Task: estimate the RPBE//r²SCAN+rVV10 result for the etch step (*Si)3Si• + SF6(g) → (*Si)3SiF + SF5(g) (the dangling bond taking F from SF6) on slab of Si(111) whose top-layer atoms are each capped with one H (in-plane cell area of 1.15 nm²) (remark: r2SCAN+rVV10 missed its lab check on barriers; semilocal DFT tends to lower or remove radicals' barriers).
Answer: reaction barrier measured from the adsorbed initial state 0.07 eV, barrier height relative to the separated reactants 0.16 eV, backward barrier from the surface-bound products 1.91 eV and overall reaction barrier, taken as the greatest climb from any state to a later one on the energy profile including desorption 0.16 eV